Relaxed structures from a DFT study of these cases:
- Ti on Ga's site with added H near the interface of amorphous HfO2 on amorphous InGaZnO4
- Ti on Ga's site near the interface of amorphous HfO2 on amorphous InGaZnO4

They can include metastable forms and reference structures, such as a clean host or a free molecule. Learned potentials proposed many of the starting structures, and made any amorphous part.

A periodic cell (Ga19Hf40In20O160TiZn20, net moment 1 μB), relaxed in HSE06:
260
Lattice="11 0 0 0 11 0 0 0 26.3517" pbc="T T T"
O 7.9 1.073 0.051
O 6.058 8.416 0.101
In 1.719 9.321 0.241
O 4.363 5.729 0.417
O 5.184 0.096 0.471
Ga 0.859 4.331 0.713
O 3.435 8.284 0.652
In 9.573 2.126 0.908
O 10.382 5.601 0.86
Zn 5.227 2.034 1.008
O 0.2 7.966 1.119
O 7.663 9.793 1.506
Zn 6.968 7.482 1.583
O 7.185 5.418 1.676
In 4.843 9.568 1.806
O 0.742 10.292 1.848
In 1.883 1.036 1.912
In 9.7 9.534 1.866
O 0.749 2.832 1.975
O 1.839 5.364 1.974
Zn 7.273 0.601 2.063
O 3.64 2.153 2.202
Ga 9.002 5.509 2.205
In 3.635 6.604 2.182
O 8.776 7.448 2.3
O 6.605 2.419 2.378
Ga 0.654 6.768 2.465
O 9.237 3.667 2.622
O 9.258 0.871 2.656
O 5.346 7.75 2.769
O 3.205 10.44 2.811
Zn 2.958 3.784 2.907
Zn 6.202 4.221 2.923
O 1.992 7.824 3.109
O 5.854 10.839 3.391
O 4.504 4.912 3.457
O 10.459 5.928 3.619
Ga 1.637 9.614 3.565
Zn 4.237 0.926 3.702
Zn 8.155 2.459 3.838
In 0.103 3.848 3.783
O 10.292 9.285 3.922
O 1.217 0.597 4.087
O 7.646 5.987 4.528
In 9.098 7.594 4.51
In 10.188 0.364 4.585
O 1.99 4.013 4.586
In 5.778 7.176 4.734
Ga 6.831 10.373 4.847
O 6.783 3.283 5.035
O 3.673 6.838 4.973
O 7.268 8.641 4.986
O 8.167 0.669 5.221
O 10.209 2.635 5.184
O 3.74 1.682 5.396
O 2.05 9.427 5.427
In 3.636 4.833 5.553
Ga 7.255 4.825 5.9
Zn 5.428 2.176 6.047
In 2.01 0.618 6.076
Ga 2.992 8.026 6.143
O 5.98 0.083 6.341
O 5.634 5.623 6.323
O 9.905 7.502 6.46
O 10.952 10.744 6.493
Zn 0.367 8.796 6.743
O 4.731 8.485 6.751
Ga 10.638 3.051 6.928
Ga 7.739 0.993 7.061
O 0.069 4.763 7.425
O 8.316 4.912 7.413
O 1.811 7.449 7.413
Ga 4.864 10.16 7.472
O 0.994 1.918 7.602
O 3.289 4.511 7.588
Ga 9.763 6.09 7.58
O 6.464 2.25 7.7
Zn 5.529 6.971 7.736
O 3.12 10.721 7.707
O 9.187 2.182 7.759
Zn 1.736 5.615 8.075
O 8.438 10.614 8.066
In 10.379 0.399 8.425
O 7.145 7.316 8.734
In 7.797 3.46 8.923
O 0.565 9.54 8.852
O 5.696 10.412 9.081
Zn 2.025 2.261 9.154
Ga 2.333 10.007 9.234
Ga 4.192 4.536 9.264
O 4.492 6.458 9.297
O 10.231 6.659 9.338
In 7.577 9.214 9.262
Zn 5.502 1.426 9.387
O 3.934 2.668 9.571
O 6.077 4.484 9.997
O 3.591 8.923 10.047
O 2.389 5.387 10.123
Ga 10.881 8.314 10.068
O 2.178 0.455 10.309
O 7.137 1.964 10.297
O 10.083 0.927 10.394
Ga 3.124 7.118 10.547
O 8.953 3.965 10.646
In 6.327 6.568 10.552
O 9.257 9.011 10.618
Ga 9.601 5.684 10.791
O 1.367 2.751 10.948
O 1.381 7.89 11.078
O 6.444 8.834 11.11
Ti 4.906 9.855 11.098
O 5.024 0.639 11.322
In 8.31 0.66 11.357
Zn 0.631 0.607 11.539
In 3.366 1.877 11.573
Ga 1.687 4.41 11.639
O 8.161 6.454 11.621
Zn 6.797 3.373 11.701
O 10.98 5.201 11.909
O 4.55 6.782 11.914
O 3.488 3.938 12.148
In 9.848 3.228 12.482
In 8.615 8.46 12.581
O 0.285 9.95 12.566
O 4.267 9.499 12.752
O 7.938 2.162 12.896
Ga 4.463 5.233 12.895
Ga 1.038 8.322 12.963
O 8.085 10.51 13.029
O 6.182 4.541 13.148
O 10.811 1.574 13.193
O 2.696 1.032 13.338
O 10.388 7.482 13.376
O 2.004 6.705 13.459
Zn 5.485 8.187 13.47
O 1.185 3.925 13.59
Zn 7.756 5.805 13.716
O 7.22 7.645 13.821
O 9.39 4.609 13.994
Zn 10.303 10.747 13.96
Hf 0.224 5.717 14.134
Zn 3.243 10.328 14.189
Hf 1.455 2.133 14.467
Hf 7.448 0.973 14.637
O 4.26 5.531 14.72
O 1.862 8.873 14.726
O 5.679 2.269 15.084
Hf 2.976 7.137 15.276
O 4.692 8.238 15.273
Hf 5.669 4.244 15.407
O 8.998 10.904 15.394
O 0.7 0.325 15.515
O 8.466 2.368 15.718
O 7.343 5.205 15.665
O 6.107 10.839 15.718
O 2.901 2.631 15.846
O 1.641 5.662 15.828
O 0.134 2.802 15.932
O 10.2 6.019 15.911
O 3.382 10.736 16.081
Hf 9.179 4.283 16.2
Hf 4.54 1.277 16.534
Hf 10.034 1.176 16.58
Hf 1.301 9.738 16.732
Hf 5.822 9.047 16.76
O 7.5 8.068 16.933
O 2.389 7.866 17.129
O 10.799 8.262 17.131
O 5.392 4.286 17.338
Hf 0.588 6.411 17.448
Hf 1.77 3.359 17.477
O 10.876 4.339 17.652
O 10.497 10.609 17.807
O 5.075 7.41 17.876
O 5.859 1.476 18.045
O 8.299 4.629 17.957
Hf 9.036 8.762 18.136
Hf 6.74 6.118 18.159
O 9.34 1.976 18.299
O 3.479 2.29 18.261
O 2.255 10.263 18.355
O 2.095 5.157 18.547
O 5.114 9.918 18.513
O 1.04 1.978 18.64
O 7.97 10.414 18.559
Hf 3.544 8.508 19.017
Hf 5.223 3.217 19.161
O 8.122 7.196 19.2
Hf 9.826 3.766 19.304
O 10.583 6.143 19.316
Hf 9.678 0.405 19.645
Hf 6.318 0.253 19.75
Hf 2.563 0.848 19.683
O 5.832 5.303 19.695
O 1.666 7.778 19.685
O 9.984 8.998 19.956
O 6.842 2.512 20.177
O 4.562 1.277 20.367
Hf 1.373 5.776 20.371
O 8.629 4.768 20.525
O 0.535 0.176 20.607
O 4.263 7.598 20.65
O 3.008 9.929 20.608
O 9.716 2.189 20.747
O 0.417 4.039 20.712
O 4.176 3.831 20.793
O 8.11 0.173 20.92
Hf 9.252 6.669 20.913
Hf 0.795 9.131 21.035
O 2.277 2.006 21.377
O 5.994 9.921 21.435
Hf 4.665 5.725 21.596
O 0.156 7.03 21.737
Hf 7.526 3.558 21.75
Hf 0.387 2.238 21.872
O 7.926 7.826 21.863
O 2.541 5.935 21.976
Hf 4.128 2.335 22.322
O 6.505 5.219 22.28
Hf 4.189 9.23 22.251
Hf 7.908 9.776 22.388
O 2.081 8.69 22.59
O 10.081 9.558 22.561
O 4.043 0.23 22.839
O 8.941 5.617 22.842
O 6.162 2.437 22.886
O 5.087 7.391 23.08
O 8.721 2.885 23.238
O 4.143 4.289 23.207
O 0.606 0.818 23.445
Hf 1.532 6.968 23.444
O 0.404 3.392 23.519
Hf 7.247 6.729 23.559
O 8.515 0.111 24.008
O 7.248 8.771 24.102
O 3.255 2.114 24.292
Hf 9.686 4.42 24.337
Hf 10.402 10.414 24.369
O 3.973 9.272 24.491
O 6.123 0.321 24.579
Hf 7.325 1.994 24.571
O 0.093 6.024 24.576
O 2.954 6.35 24.685
Hf 4.126 0.242 24.87
O 5.891 5.858 24.883
O 0.623 8.631 24.885
Hf 1.198 2.061 24.996
Hf 3.982 4.362 25.171
O 8.5 6.369 25.232
Hf 4.581 7.43 25.31
O 8.207 3.633 25.554
O 5.541 3.089 25.747
Hf 7.283 10.029 25.78
O 10.803 0.794 25.911
O 10.72 3.326 25.923
Hf 10.161 7.276 25.851
O 9.308 9.245 25.878
O 2.238 3.697 25.99
O 2.38 0.377 26.111
Zn 6.815 4.804 26.24

A periodic cell (Ga19HHf40In20O160TiZn20, charge +2), relaxed in r2SCAN:
261
Lattice="11 0 0 0 11 0 0 0 26.3517" pbc="T T T"
O 7.833 1.052 0.077
O 6.001 8.416 0.137
In 1.685 9.342 0.234
O 4.34 5.71 0.43
O 5.145 0.106 0.48
Ga 0.847 4.346 0.727
O 3.392 8.284 0.668
In 9.493 2.174 0.874
O 10.361 5.614 0.872
Zn 5.19 2.039 1
O 0.18 7.97 1.146
Zn 6.918 7.498 1.61
O 7.597 9.789 1.56
O 7.137 5.441 1.687
In 4.817 9.574 1.827
In 1.861 1.064 1.896
In 9.661 9.537 1.872
O 0.712 10.307 1.876
O 0.724 2.849 1.988
O 1.801 5.359 2.043
Zn 7.223 0.603 2.097
O 3.626 2.194 2.232
Ga 8.967 5.526 2.194
In 3.592 6.611 2.161
O 8.724 7.449 2.335
O 6.565 2.433 2.37
Ga 0.626 6.796 2.514
O 9.208 3.697 2.6
O 9.199 0.926 2.685
O 5.286 7.744 2.815
O 3.187 10.48 2.831
Zn 6.143 4.224 2.882
Zn 2.946 3.815 2.962
O 1.983 7.829 3.175
O 4.505 4.932 3.542
O 5.817 10.859 3.451
Ga 1.631 9.635 3.571
Zn 4.216 0.973 3.717
O 10.421 5.946 3.658
Zn 8.149 2.481 3.788
In 0.078 3.868 3.765
O 10.243 9.282 3.95
O 1.198 0.616 4.108
In 9.029 7.587 4.537
In 10.162 0.367 4.58
O 7.583 5.942 4.589
O 1.956 3.959 4.66
In 5.697 7.044 4.743
Ga 6.766 10.307 4.897
O 6.822 3.206 5.053
O 3.61 6.739 5.135
O 7.163 8.565 5.053
O 10.142 2.659 5.16
O 8.151 0.557 5.267
O 3.746 1.748 5.442
O 2.063 9.453 5.447
In 3.591 4.707 5.683
Ga 7.233 4.749 5.946
Zn 5.491 2.103 6.019
In 2.004 0.606 6.079
Ga 2.944 8.028 6.192
O 5.945 0.037 6.423
O 5.564 5.448 6.428
O 9.851 7.534 6.5
O 10.918 10.751 6.523
Zn 0.305 8.829 6.755
Ga 10.649 3.092 6.871
O 4.667 8.444 6.88
Ga 7.809 0.962 7.058
O 0.077 4.788 7.449
O 8.338 4.897 7.426
O 1.014 1.949 7.525
O 1.739 7.519 7.475
Ga 4.793 10.14 7.542
Ga 9.754 6.109 7.604
O 9.255 2.167 7.745
O 6.572 2.26 7.66
O 3.176 4.359 7.804
Zn 5.439 6.874 7.775
O 3.062 10.741 7.788
Zn 1.71 5.707 8.155
O 8.438 10.668 8.215
In 10.438 0.474 8.468
Zn 2.253 2.777 8.692
O 7.09 7.279 8.715
In 7.913 3.414 8.937
O 0.517 9.607 8.918
In 7.547 9.168 9.24
O 5.616 10.451 9.18
Zn 5.709 1.395 9.25
Ga 2.313 9.923 9.287
O 4.122 2.466 9.43
O 4.503 6.257 9.38
O 10.186 6.729 9.376
Ga 4.392 4.371 9.484
O 3.656 8.766 9.9
O 6.254 4.393 10.016
O 2.073 5.639 10.104
Ga 10.82 8.377 10.132
O 7.257 1.839 10.31
O 10.184 0.987 10.474
O 1.558 2.769 10.567
O 9.058 3.935 10.598
In 6.372 6.516 10.579
Ga 3.099 7.099 10.578
O 2.419 0.059 10.702
O 9.175 9.108 10.68
Ga 9.651 5.662 10.812
O 1.375 8.072 11.11
O 6.371 8.774 11.066
Ti 4.845 9.75 11.051
In 8.416 0.495 11.4
In 3.349 1.838 11.354
Ga 1.717 4.387 11.441
Zn 0.707 0.443 11.535
O 3.726 4.074 11.513
O 5.212 0.651 11.601
O 8.208 6.441 11.624
Zn 6.868 3.218 11.727
O 0.009 5.073 11.914
O 4.558 6.807 11.923
In 9.92 3.125 12.415
H 5.131 0.606 12.567
O 0.072 9.899 12.615
In 8.71 8.486 12.737
O 4.256 9.476 12.721
Ga 4.466 5.174 12.781
O 8.117 2.088 12.892
Ga 1.033 8.347 12.995
O 0.198 1.644 13.111
O 6.163 4.442 13.054
O 7.996 10.471 13.124
O 3.1 1.106 13.338
O 10.435 7.377 13.338
O 1.664 3.995 13.366
Zn 5.478 8.106 13.438
O 2.007 6.746 13.456
Zn 7.749 5.719 13.595
O 7.218 7.572 13.785
O 9.462 4.553 13.926
Hf 0.298 5.625 14.076
Zn 10.707 10.913 14.133
Zn 3.304 10.309 14.26
Hf 1.823 2.269 14.368
O 4.201 5.484 14.578
Hf 7.725 0.954 14.737
O 1.869 8.926 14.714
O 5.946 2.265 15.096
O 4.675 8.178 15.211
Hf 2.959 7.11 15.261
Hf 5.558 4.205 15.389
O 9.357 0.044 15.451
O 7.256 5.177 15.506
O 1.032 0.372 15.584
O 8.788 2.445 15.753
O 3.295 2.8 15.758
O 0.55 2.891 15.779
O 1.679 5.549 15.821
O 10.235 6.044 15.808
O 6.433 10.854 15.824
Hf 9.06 4.417 16.142
O 3.86 10.634 16.077
Hf 4.757 1.318 16.529
Hf 10.39 1.401 16.724
Hf 5.684 9.142 16.725
Hf 1.149 9.671 16.788
O 7.364 8.102 16.962
O 2.248 7.825 17.08
O 10.667 8.228 17.148
O 5.389 4.35 17.332
Hf 1.899 3.452 17.355
Hf 0.526 6.38 17.409
O 10.797 4.268 17.558
O 4.921 7.448 17.842
O 10.512 10.636 17.829
O 8.208 4.75 17.91
O 5.93 1.528 18.092
O 3.495 2.334 18.24
Hf 6.627 6.204 18.16
Hf 8.926 8.78 18.151
O 1.048 1.903 18.274
O 9.333 1.994 18.344
O 2.282 10.252 18.26
O 2.048 5.187 18.515
O 5.108 9.935 18.569
O 7.941 10.451 18.625
Hf 3.49 8.521 19.02
Hf 5.215 3.275 19.184
O 8.026 7.24 19.22
Hf 9.763 3.836 19.282
O 10.527 6.11 19.267
Hf 2.541 0.858 19.612
Hf 9.583 0.442 19.662
O 5.737 5.384 19.704
O 1.609 7.808 19.68
Hf 6.275 0.255 19.8
O 9.925 8.933 19.971
O 6.817 2.586 20.214
O 4.529 1.297 20.353
Hf 1.328 5.794 20.356
O 0.478 0.216 20.537
O 8.56 4.828 20.499
O 0.406 4.018 20.626
O 2.945 9.982 20.586
O 4.209 7.646 20.668
O 9.64 2.251 20.784
O 4.121 3.855 20.785
Hf 9.203 6.722 20.894
O 8.055 0.211 20.986
Hf 0.727 9.165 21.035
O 2.229 2.015 21.298
O 5.945 9.929 21.475
Hf 4.621 5.751 21.597
O 0.107 7.015 21.726
Hf 7.54 3.589 21.788
Hf 0.349 2.254 21.858
O 7.887 7.839 21.894
O 2.494 5.945 21.965
Hf 4.087 2.353 22.305
O 6.457 5.23 22.281
Hf 4.123 9.247 22.254
Hf 7.849 9.792 22.431
O 2.025 8.705 22.579
O 10.052 9.581 22.554
O 3.982 0.25 22.832
O 8.89 5.579 22.843
O 6.119 2.454 22.89
O 5.034 7.406 23.095
O 4.096 4.308 23.2
O 8.679 2.88 23.313
O 0.575 0.828 23.433
Hf 1.49 6.973 23.438
O 0.375 3.418 23.498
Hf 7.213 6.721 23.567
O 8.476 0.099 24.042
O 7.203 8.756 24.144
O 3.217 2.142 24.282
Hf 9.649 4.428 24.369
Hf 10.369 10.431 24.374
O 3.91 9.287 24.504
O 6.082 0.304 24.569
Hf 7.255 2.004 24.598
O 0.054 6.037 24.577
O 2.91 6.358 24.697
Hf 4.086 0.261 24.863
O 5.852 5.851 24.888
O 0.577 8.641 24.888
Hf 1.163 2.083 24.985
Hf 3.957 4.356 25.165
O 8.471 6.347 25.249
Hf 4.541 7.439 25.3
O 5.523 3.07 25.728
O 8.201 3.607 25.656
Hf 7.237 10.03 25.807
O 10.761 0.817 25.913
O 10.719 3.353 25.919
Hf 10.132 7.282 25.865
O 9.269 9.252 25.926
O 2.226 3.701 26.014
O 2.346 0.408 26.12
Zn 6.796 4.827 26.245

A periodic cell (Ga19HHf40In20O160TiZn20, charge +2), relaxed in r2SCAN:
261
Lattice="11 0 0 0 11 0 0 0 26.3517" pbc="T T T"
O 7.869 1.047 0.063
O 6.046 8.414 0.103
In 1.715 9.332 0.23
O 4.389 5.706 0.428
O 5.176 0.103 0.476
Ga 0.882 4.346 0.715
O 3.43 8.28 0.657
In 9.528 2.173 0.867
O 10.398 5.617 0.893
Zn 5.216 2.038 0.978
O 0.208 7.977 1.128
O 7.629 9.784 1.54
Zn 6.974 7.508 1.572
O 7.183 5.443 1.666
In 4.84 9.574 1.815
In 1.885 1.057 1.893
In 9.694 9.55 1.854
O 0.737 10.308 1.862
O 0.758 2.853 1.987
O 1.847 5.367 2.005
Zn 7.244 0.6 2.066
O 3.656 2.18 2.21
Ga 8.998 5.528 2.22
In 3.624 6.622 2.152
O 8.77 7.461 2.323
O 6.584 2.434 2.36
Ga 0.651 6.781 2.481
O 9.232 3.69 2.618
O 9.219 0.918 2.668
Zn 6.154 4.236 2.822
O 5.345 7.748 2.769
O 3.201 10.459 2.832
Zn 2.96 3.805 2.914
O 1.995 7.827 3.151
O 5.847 10.856 3.435
O 4.522 4.939 3.502
Ga 1.627 9.623 3.571
Zn 4.235 0.951 3.697
O 10.46 5.947 3.656
Zn 8.138 2.476 3.774
In 0.104 3.862 3.775
O 10.298 9.303 3.937
O 1.211 0.622 4.097
O 7.663 5.965 4.537
In 9.095 7.61 4.519
In 10.172 0.392 4.572
O 1.996 3.997 4.612
In 5.782 7.1 4.697
Ga 6.805 10.345 4.889
O 6.831 3.238 5.045
O 7.232 8.608 5.05
O 3.69 6.849 5.066
O 10.204 2.651 5.189
O 8.162 0.622 5.258
O 3.75 1.714 5.405
O 2.043 9.448 5.46
In 3.632 4.816 5.583
Ga 7.276 4.79 5.9
Zn 5.456 2.18 5.984
In 2 0.646 6.066
Ga 2.999 8.061 6.201
O 5.982 0.09 6.412
O 5.639 5.559 6.353
O 9.892 7.552 6.489
O 10.921 10.762 6.507
Zn 0.367 8.828 6.722
Ga 10.642 3.087 6.915
O 4.704 8.533 6.886
Ga 7.741 1.024 7.053
O 0.08 4.788 7.444
O 8.346 4.921 7.409
O 1.796 7.489 7.468
Ga 4.825 10.226 7.543
O 0.995 1.943 7.601
O 3.248 4.459 7.623
Ga 9.773 6.121 7.583
O 6.483 2.327 7.658
Zn 5.538 6.963 7.705
O 3.081 10.794 7.737
O 9.198 2.196 7.754
Zn 1.736 5.648 8.088
O 8.377 10.696 8.185
In 10.383 0.436 8.428
O 7.168 7.273 8.7
In 7.84 3.482 8.923
O 0.553 9.592 8.884
Zn 2.054 2.371 9.088
In 7.629 9.153 9.228
Ga 2.323 10.021 9.246
O 5.553 10.601 9.216
Zn 5.535 1.57 9.261
Ga 4.21 4.547 9.26
O 4.512 6.45 9.281
O 10.231 6.703 9.343
O 3.958 2.658 9.585
O 6.09 4.462 9.963
O 3.61 8.893 9.985
O 2.381 5.404 10.094
Ga 10.884 8.347 10.088
O 7.135 1.956 10.283
O 2.28 0.408 10.415
O 10.121 0.975 10.402
Ga 3.127 7.109 10.531
O 8.962 3.985 10.643
In 6.339 6.529 10.551
O 9.249 9.06 10.627
Ga 9.611 5.706 10.792
O 1.384 2.788 10.877
O 6.397 8.795 10.997
Ti 4.907 9.813 11.013
O 1.403 7.913 11.07
In 8.344 0.657 11.345
Zn 0.66 0.57 11.531
In 3.328 1.934 11.566
Ga 1.689 4.444 11.628
O 8.177 6.498 11.607
O 5.153 0.733 11.665
Zn 6.832 3.354 11.706
O 10.992 5.225 11.896
O 4.555 6.813 11.898
O 3.503 3.989 12.097
In 9.906 3.217 12.472
O 0.225 9.904 12.523
H 5.121 0.577 12.62
In 8.662 8.49 12.635
O 4.3 9.546 12.705
O 7.999 2.161 12.875
Ga 4.478 5.261 12.89
Ga 1.058 8.305 12.965
O 7.913 10.494 12.969
O 6.202 4.559 13.088
O 10.888 1.543 13.151
O 2.782 1.034 13.358
O 2.023 6.681 13.44
O 10.404 7.469 13.384
O 1.199 3.907 13.548
Zn 5.489 8.205 13.467
Zn 7.772 5.799 13.707
O 7.213 7.637 13.802
O 9.403 4.603 13.974
Zn 10.442 10.743 14.006
Hf 0.232 5.7 14.146
Zn 3.265 10.292 14.223
Hf 1.506 2.137 14.477
Hf 7.479 0.956 14.622
O 4.283 5.539 14.71
O 1.871 8.874 14.689
O 5.698 2.255 15.018
O 4.671 8.275 15.232
Hf 2.985 7.122 15.275
O 9.06 10.9 15.33
Hf 5.675 4.227 15.396
O 0.751 0.328 15.509
O 7.349 5.195 15.633
O 8.478 2.356 15.716
O 6.139 10.83 15.69
O 2.942 2.666 15.828
O 1.645 5.638 15.82
O 0.149 2.806 15.896
O 10.197 6.017 15.905
O 3.419 10.732 16.094
Hf 9.181 4.276 16.201
Hf 4.565 1.289 16.517
Hf 10.057 1.188 16.581
Hf 5.816 9.052 16.754
Hf 1.285 9.723 16.751
O 7.494 8.069 16.91
O 2.378 7.86 17.108
O 10.792 8.253 17.124
O 5.388 4.249 17.313
Hf 1.788 3.366 17.475
Hf 0.588 6.405 17.456
O 10.878 4.328 17.64
O 5.052 7.392 17.831
O 10.503 10.605 17.793
O 8.29 4.632 17.946
O 5.869 1.461 18.024
Hf 6.737 6.118 18.148
Hf 9.026 8.755 18.134
O 9.342 1.984 18.288
O 3.483 2.281 18.251
O 2.248 10.25 18.351
O 2.107 5.154 18.543
O 5.125 9.899 18.518
O 7.974 10.417 18.543
O 1.037 1.956 18.596
Hf 3.546 8.492 19.012
Hf 5.225 3.208 19.155
O 8.105 7.192 19.19
Hf 9.826 3.783 19.308
O 10.578 6.125 19.308
Hf 9.671 0.415 19.638
Hf 2.566 0.842 19.673
O 5.828 5.295 19.677
O 1.661 7.769 19.668
Hf 6.319 0.242 19.75
O 9.98 8.958 19.954
O 6.85 2.499 20.157
O 4.566 1.27 20.356
Hf 1.383 5.769 20.378
O 8.624 4.779 20.53
O 0.521 0.173 20.596
O 4.271 7.587 20.636
O 3.008 9.924 20.6
O 0.43 4.026 20.699
O 9.695 2.2 20.753
O 4.168 3.826 20.781
O 8.114 0.166 20.916
Hf 9.254 6.686 20.913
Hf 0.792 9.126 21.032
O 2.272 1.998 21.362
O 5.987 9.923 21.436
Hf 4.673 5.716 21.586
Hf 7.532 3.535 21.737
O 0.162 7.022 21.737
O 7.905 7.828 21.849
Hf 0.384 2.23 21.867
O 2.55 5.934 21.981
Hf 4.182 9.229 22.248
Hf 4.124 2.332 22.315
O 6.516 5.204 22.27
Hf 7.901 9.776 22.392
O 2.08 8.688 22.588
O 10.076 9.554 22.558
O 4.028 0.226 22.831
O 6.157 2.414 22.869
O 8.963 5.645 22.854
O 5.086 7.388 23.079
O 4.151 4.287 23.201
O 8.707 2.897 23.258
O 0.612 0.812 23.445
Hf 1.534 6.965 23.449
O 0.406 3.397 23.508
Hf 7.255 6.722 23.552
O 8.512 0.113 24.012
O 7.259 8.756 24.113
O 3.258 2.12 24.288
Hf 9.696 4.417 24.339
Hf 10.399 10.419 24.365
O 3.958 9.267 24.497
O 6.116 0.299 24.567
Hf 7.304 1.989 24.576
O 0.099 6.02 24.593
O 2.955 6.339 24.699
Hf 4.12 0.241 24.861
O 5.894 5.841 24.871
O 0.612 8.629 24.879
Hf 1.201 2.069 24.994
Hf 4.004 4.347 25.167
O 8.492 6.339 25.262
Hf 4.583 7.424 25.293
O 8.252 3.589 25.622
O 5.574 3.065 25.714
Hf 7.275 10.022 25.785
O 10.789 0.814 25.914
O 10.754 3.356 25.918
Hf 10.16 7.272 25.86
O 9.302 9.25 25.907
O 2.269 3.687 26.013
O 2.377 0.391 26.115
Zn 6.874 4.838 26.213
